Relaxed structures from a DFT study of an In vacancy near the interface of Al2O3 on In-terminated InP(001)

They can include metastable forms and reference structures, such as a clean host or a free molecule. Learned potentials proposed many of the starting structures, and made any amorphous part.

A periodic cell (Al116H4In111O196P96, net moment 1 μB), relaxed in HSE06:
523
Lattice="11.8136 11.8136 0 -11.8136 11.8136 0 0.3338 0.4991 31.6408" pbc="T T T"
In -5.387 5.706 0.025
In -5.392 17.529 0.002
O -3.946 10.818 0.108
O 7.882 10.824 0.1
In -11.308 11.949 0.08
In 0.511 11.937 0.072
In -2.835 3.067 0.164
In 2.745 3.328 0.245
In -0.313 6.301 0.174
In -2.839 14.881 0.151
In 2.744 15.133 0.234
In -0.331 18.136 0.171
In -5.741 11.838 0.446
In 6.079 11.836 0.437
In -2.898 9.215 0.898
In 8.922 9.227 0.909
In -8.888 9.097 0.99
In 2.937 9.085 0.968
P 4.526 4.742 1.574
P 4.521 16.547 1.575
P -1.518 4.646 1.708
P -4.389 13.58 1.71
P 7.424 13.577 1.712
P -1.519 16.462 1.696
P 1.548 1.708 1.827
P 1.373 7.412 1.845
P -4.491 7.469 1.783
P 7.326 7.473 1.772
P 1.55 13.515 1.818
P -1.175 10.755 1.861
P 10.643 10.765 1.874
P 1.364 19.229 1.851
P 4.554 10.617 2.035
P -7.264 10.622 2.051
In 0.014 3.189 3.199
In 3.071 6.071 3.231
In -2.837 12.106 3.211
In 8.976 12.113 3.222
In 0.018 15.003 3.184
In -5.903 15.073 3.16
In 5.91 15.071 3.16
In 3.072 17.885 3.227
In -2.957 6.082 3.27
In 0.052 9.1 3.319
In -2.955 17.898 3.263
In 0.053 20.919 3.332
In -5.834 8.974 3.376
In 5.985 8.978 3.369
In -8.834 12.135 3.396
In 2.985 12.131 3.382
P 1.555 4.612 4.694
P -1.437 7.567 4.725
P -4.305 10.552 4.689
P 7.511 10.557 4.692
P -1.428 13.574 4.747
P 4.55 13.573 4.748
P -4.414 16.441 4.748
P 1.559 16.425 4.685
P -1.441 19.386 4.727
P -1.432 1.764 4.766
P -4.418 4.624 4.754
P -7.379 7.57 4.801
P 4.44 7.573 4.791
P -10.251 10.549 4.812
P 1.566 10.547 4.791
P -7.266 13.579 4.755
In 0.042 0.241 6.216
In 3.016 3.181 6.229
In -5.854 6.108 6.248
In 0.088 6.111 6.181
In 5.964 6.114 6.239
In -2.878 9.07 6.208
In 8.938 9.081 6.214
In -5.803 12.02 6.179
In 6.013 12.026 6.183
In 0.047 12.051 6.195
In -2.909 15 6.234
In 3.021 14.992 6.218
In 0.095 17.927 6.17
In -2.917 3.191 6.251
In -8.798 9.082 6.295
In 3.018 9.088 6.276
P 1.544 1.696 7.699
P 4.491 4.643 7.712
P -1.399 4.66 7.692
P -4.358 7.601 7.695
P 1.536 7.585 7.701
P 7.451 7.612 7.688
P -1.407 10.549 7.674
P -7.285 10.572 7.706
P 4.532 10.569 7.691
P 10.399 10.558 7.701
P -4.351 13.483 7.698
P 1.55 13.505 7.678
P 7.449 13.494 7.718
P 4.488 16.445 7.721
P -1.381 16.466 7.67
P 1.528 19.391 7.72
In -2.846 17.955 9.132
In 0.071 3.177 9.177
In -2.86 6.14 9.179
In 3.034 6.131 9.181
In -5.827 9.073 9.181
In 0.051 9.068 9.158
In 5.975 9.075 9.184
In -8.786 12.04 9.179
In -2.866 12.011 9.172
In 3.03 12.034 9.156
In 8.928 12.021 9.198
In -5.833 14.968 9.158
In 0.077 14.977 9.161
In 5.971 14.972 9.196
In 3.011 17.908 9.192
In 0.048 20.887 9.18
P -4.344 4.654 10.646
P 1.541 4.67 10.648
P 1.523 10.564 10.606
P -1.368 13.476 10.642
P -4.298 16.442 10.577
P 4.509 19.382 10.642
P 1.523 22.377 10.645
P -1.395 1.691 10.663
P -1.372 7.585 10.679
P 4.524 7.578 10.661
P -4.329 10.527 10.654
P 7.449 10.54 10.672
P -7.313 13.522 10.656
P 4.489 13.495 10.666
P 1.535 16.437 10.677
P -1.408 19.405 10.672
In -2.852 3.198 12.126
In 3.037 3.231 12.115
In -2.857 9.052 12.145
In 2.955 9.054 12.056
In -5.798 12.044 12.089
In 5.98 12.03 12.146
In -2.84 14.981 12.078
In -5.736 17.895 12.083
In 6.002 17.933 12.145
In 2.982 20.843 12.061
In 0.133 6.139 12.196
In 8.902 9.046 12.152
In 0.082 12.003 12.161
In 11.873 12.027 12.169
In 2.994 14.938 12.155
In 0.066 17.921 12.157
P -7.319 10.505 13.455
P 4.455 10.487 13.504
P -4.297 13.517 13.546
P 1.546 1.766 13.588
P -1.385 4.663 13.646
P -4.302 7.558 13.639
P -1.39 10.514 13.641
P 10.354 10.534 13.626
P 7.464 13.556 13.578
P -1.381 16.405 13.626
P 4.49 16.441 13.587
P -7.226 16.464 13.561
P 1.529 19.428 13.63
P 1.617 7.611 13.677
P 1.543 13.468 13.686
P -4.311 19.338 13.656
In -8.753 12.009 14.884
In 3.635 6.566 15.021
In 5.707 8.826 14.995
In -5.803 9.14 14.962
In -5.785 14.962 15.032
In 3.01 17.901 15.05
In 0.068 3.201 15.14
In -0.009 8.958 15.149
In 3.04 11.892 15.056
In -2.868 12.044 15.062
In 8.834 12.011 15.071
In 5.95 14.973 15.074
In -0.041 20.825 15.116
In -2.802 6.123 15.203
In 0.045 14.953 15.177
In -2.839 17.825 15.159
P 2.038 4.689 16.251
P 7.12 10.601 16.393
P -7.063 13.177 16.39
P 4.61 19.381 16.436
P 1.416 22.552 16.363
P -4.502 10.713 16.474
P 4.655 13.26 16.464
P 1.449 10.541 16.638
P 10.387 13.458 16.605
P -4.363 16.354 16.626
P 7.448 16.387 16.617
P 1.566 16.477 16.594
P -1.403 13.416 16.661
P -1.317 19.233 16.718
P -1.25 7.426 16.776
In 2.962 20.914 17.431
In 8.747 9.041 17.468
In -2.97 9.056 17.555
In -8.66 14.606 17.572
In 3.028 14.697 17.657
In 6.123 6.458 17.851
P 2.761 9.184 17.868
In -5.492 6.405 17.952
In 0.308 0.471 18.127
In -2.993 14.767 18.143
In 8.826 14.784 18.138
In 0.27 12.218 18.231
In 1.541 5.81 18.347
O 1.585 8.081 18.391
In -5.747 12.097 18.448
In 6.068 12.105 18.413
In 0.476 17.963 18.442
O 1.489 19.75 18.357
O 7.212 8.073 18.549
O -4.527 8.073 18.611
O 1.486 2.106 18.702
O 1.482 13.804 18.8
O 2.91 10.101 19.137
O 7.759 13.188 19.121
O -4.076 13.201 19.155
O -7.449 15.146 19.157
O 4.389 15.121 19.159
H -2.233 3.976 19.314
O -9.145 10.134 19.289
O 8.65 10.165 19.294
H -2.214 15.785 19.302
O -3.284 10.226 19.373
O 3.251 6.004 19.679
O -7.511 12.497 19.743
O 4.329 12.483 19.741
O 3.316 17.785 19.683
Al 1.312 20.802 19.737
O -6.228 10.238 19.789
O 0.714 4.65 19.894
Al 0.813 8.434 19.944
Al -4.741 9.268 19.904
Al 7.158 9.252 19.88
O 5.707 10.272 19.854
O 0.654 16.392 19.906
O -5.834 17.662 19.949
Al 4.556 4.824 19.992
O -0.701 9.252 19.992
O 11.507 11.81 20.043
Al 4.537 16.622 20
O 6.012 17.626 19.959
O -0.379 21.168 20.008
O -0.331 11.699 20.147
Al 1.1 2.929 20.207
Al 1.086 14.718 20.242
Al 10.092 10.638 20.284
Al -1.856 10.688 20.35
Al -7.875 10.849 20.307
Al 4.061 10.839 20.312
O -0.113 18.754 20.617
Al -7.476 14.043 20.737
Al 4.361 14.032 20.728
O -0.016 7.089 20.798
Al 7.93 13.232 20.932
O -0.422 2.496 20.986
O 2.231 8.367 21.024
Al -3.914 13.242 20.962
O -0.443 14.252 20.998
O -5.616 14.021 21.127
O 6.225 13.997 21.108
O 2.241 20.137 21.099
O 2.547 2.931 21.216
Al 3.049 6.848 21.214
O 2.555 14.721 21.238
Al 3.022 18.6 21.155
O -2.353 12.286 21.335
O 9.502 12.264 21.301
Al 0.399 5.521 21.391
O -4.752 8.233 21.399
O 7.156 8.206 21.357
Al 0.385 17.298 21.385
Al -5.688 6.691 21.529
Al 6.181 6.705 21.507
Al -0.867 20.151 21.49
Al -1.056 8.422 21.631
O -7.14 15.849 21.58
O 4.707 15.815 21.586
O -2.271 21.357 21.581
O -2.406 9.659 21.723
Al 11.34 12.61 21.749
O -3.332 14.875 21.706
O 8.497 14.876 21.68
Al -0.497 12.593 21.805
O 3.148 10.656 21.919
O -8.677 10.653 21.974
Al -1.598 3.267 22.109
O 2.067 5.654 22.124
O 4.52 6.914 22.118
O -4.581 11.963 22.138
O 7.284 11.97 22.131
Al -1.599 15.054 22.121
Al -5.142 15.487 22.133
Al 6.653 15.484 22.112
O 2.045 17.442 22.139
O 4.475 18.698 22.147
O -0.973 4.933 22.343
O -7.594 12.991 22.336
O 4.258 12.967 22.325
O -0.95 16.689 22.389
O -10.619 12.732 22.529
O 1.189 12.69 22.549
O -4.941 17.249 22.544
Al 3.018 4.069 22.586
O 0.267 9.127 22.635
Al 2.101 9.297 22.569
Al 3.012 15.873 22.591
O 6.865 17.251 22.551
O -1.978 19.201 22.623
Al 2.124 21.067 22.62
O -2.102 7.413 22.655
Al -3.518 8.607 22.738
Al 8.447 8.568 22.661
O 0.309 20.863 22.68
Al -5.925 12.887 22.82
Al 5.93 12.885 22.801
Al -2.933 11.49 23.008
Al 8.926 11.524 22.985
Al -9.014 12.133 22.989
Al 2.824 12.144 22.96
O -1.039 11.475 23.228
O 10.82 11.472 23.173
O -0.889 2.342 23.442
O -0.892 14.103 23.44
Al -1.658 6.03 23.642
O -5.382 14.489 23.578
O 6.465 14.485 23.558
Al -1.624 17.83 23.64
O 1.552 3.738 23.746
O 2.815 8.089 23.706
O 8.514 9.985 23.834
O 1.555 15.519 23.766
O 2.838 19.911 23.785
Al 0.964 2.049 23.935
O 4.091 4.747 23.878
O -3.399 9.999 23.926
Al 0.977 13.835 23.949
O 4.087 16.548 23.872
Al 3.768 6.558 23.997
O 7.574 7.715 24.008
Al -0.078 10.263 23.991
Al 3.75 18.36 23.976
Al -0.085 22.039 23.962
O -4.313 7.708 24.074
O -3.061 12.92 24.147
O 8.789 12.926 24.143
O 1.753 10.321 24.195
Al -4.649 17.846 24.243
O 1.748 22.148 24.223
Al -4.672 6.007 24.256
O -2.96 5.2 24.447
O -2.945 17.018 24.447
O -9.084 13.041 24.535
O 2.745 13.03 24.522
O -0.173 6.368 24.566
O -5.74 12.248 24.59
O 6.112 12.249 24.575
O -0.155 18.158 24.593
O 5.275 6.876 24.837
Al -4.554 13.545 24.799
Al 7.286 13.55 24.781
Al 1.116 5.117 24.854
Al 1.119 16.9 24.866
O 5.235 18.631 24.888
Al -1.597 13.447 25.093
Al 10.225 13.48 25.103
Al 2.353 8.944 25.196
Al 2.347 20.783 25.244
Al -3.72 8.957 25.343
Al 8.141 8.971 25.272
O 0.195 1.444 25.402
O 2.545 5.983 25.361
O -0.866 9.575 25.403
O 0.192 13.219 25.402
Al -6.822 16.322 25.375
Al 4.962 16.387 25.398
O -5.095 16.581 25.404
O 6.708 16.569 25.426
O 2.552 17.75 25.385
O -0.857 21.389 25.401
O -5.523 9.569 25.632
O 6.33 9.586 25.58
O -2.424 7.599 25.765
O -2.409 19.414 25.752
Al -3.37 4.139 25.911
Al -0.51 7.778 25.87
Al -3.361 15.949 25.896
Al -0.5 19.579 25.867
O -1.661 3.347 25.981
Al 5.378 8.184 26.042
O -1.667 15.132 25.974
Al -6.465 8.152 26.075
Al -5.793 11.253 26.069
Al 6.047 11.262 26.054
Al -8.182 13.198 26.059
Al 3.641 13.213 26.05
O -7.251 14.755 26.127
O 4.543 14.789 26.131
O -4.053 14.318 26.237
O 7.78 14.311 26.228
O 1.198 8.319 26.341
O 3.684 8.749 26.307
O 0.993 4.301 26.434
O 1.193 20.128 26.374
O 3.672 20.562 26.362
O -2.143 12.283 26.49
O 9.689 12.298 26.491
O 0.981 16.091 26.452
O 4.535 11.832 26.732
O -7.3 11.819 26.754
O -3.267 9.726 26.925
O 8.559 9.74 26.877
Al -1.595 10.529 26.891
Al 10.234 10.533 26.873
Al 0.701 0.988 26.988
O 4.452 5.315 26.974
Al 0.701 12.794 26.993
O 4.444 17.141 27.027
Al 2.576 5.096 27.127
Al 2.563 16.896 27.145
Al -0.44 3.607 27.239
O -0.757 6.547 27.194
Al -2.524 6.652 27.247
O 6.535 7.458 27.226
O 0.197 11.181 27.238
Al -0.459 15.408 27.244
O -0.762 18.354 27.198
Al -2.525 18.467 27.231
O 0.209 23.001 27.235
O -5.291 7.453 27.261
O 2.344 13.245 27.295
O -9.473 13.256 27.304
O -3.216 5.062 27.446
O -4.932 12.099 27.414
O 6.899 12.098 27.412
O -3.21 16.872 27.435
Al -3.438 13.113 27.593
Al 8.387 13.116 27.592
Al 2.564 8.099 27.709
Al 2.553 19.902 27.745
Al -7.05 15.459 27.883
Al 4.761 15.46 27.893
O -0.313 2.011 28.04
O -0.321 13.81 28.041
O 1.896 6.443 28.084
O 1.886 18.242 28.108
Al 5.523 6.328 28.235
Al 7.642 8.879 28.235
O 3.026 3.803 28.347
Al -4.176 8.858 28.284
Al 5.512 18.138 28.278
O -1.023 9.423 28.415
O 3.019 15.6 28.363
O -1.027 21.253 28.412
O 4.132 7.558 28.484
Al -6.465 12.188 28.548
Al 5.357 12.182 28.533
O 4.121 19.37 28.533
Al 0.248 6.149 28.552
O 6.071 9.681 28.613
O -6.975 13.901 28.635
O 4.843 13.894 28.627
O -5.697 16.445 28.614
O 6.114 16.44 28.643
Al 0.233 17.949 28.559
O -2.993 7.475 28.677
O -5.728 9.678 28.674
O -3.295 14.503 28.746
O 8.518 14.507 28.745
O -3 19.303 28.651
O -0.152 4.444 28.814
O 1.975 9.534 28.82
Al 0.381 10.373 28.766
O -0.173 16.245 28.822
O 1.967 21.35 28.846
Al 0.379 22.197 28.768
Al -8.792 13.743 28.935
Al 3.024 13.734 28.929
Al -3.972 16.076 28.904
Al 7.84 16.077 28.918
O -2.636 12.14 29.044
O 9.19 12.153 29.044
O 3.662 11.944 29.32
O -8.159 11.953 29.337
Al -1.178 13.039 29.422
Al 10.644 13.054 29.42
Al 5.147 8.548 29.54
Al -6.673 8.548 29.579
Al -1.811 8.403 29.682
O 8.459 9.561 29.738
Al -1.825 20.228 29.666
O -0.345 7.117 29.815
O -3.336 9.551 29.771
O -0.368 18.926 29.813
O 6.062 7.074 29.922
Al 3.002 10.499 29.944
O -0.046 11.711 29.899
O -0.038 23.541 29.9
O -5.75 7.075 29.953
Al -8.819 10.508 29.964
Al -3.804 11.21 29.991
Al 8.022 11.221 29.984
O -5.395 12.047 30.031
O 6.422 12.036 30.024
O 1.706 2.16 30.14
O 1.703 13.953 30.134
Al 0.548 3.507 30.179
Al 0.546 15.305 30.176
O -3.73 4.827 30.632
O -3.736 16.641 30.619
O -0.933 2.511 30.719
O -7.682 9.37 30.71
O 4.14 9.358 30.683
O -0.938 14.309 30.721
H -7.572 14.882 30.838
H 4.248 14.865 30.841
O 1.266 4.744 31.206
O 1.266 16.541 31.201
O -1.45 8.434 31.434
O -9.716 10.843 31.429
O 2.102 10.829 31.409
O -1.456 20.274 31.417
